- LiHf2N3 [Cmcm]: HSE06 mean atomic volume 13.3 Å3/atom
- Ba$_4$O$_{12}$Sn$_2$WZn [P4/mmm, #123]: r2SCAN mean atomic volume 13.9 Å3/atom
- F$_8$Li$_2$SrZr [I$\bar{4}$, #82]: r2SCAN mean atomic volume 12.2 Å3/atom
- SrTl$_3$ [Pm$\bar{3}$m, #221]: PBE mean atomic volume 31.5 Å3/atom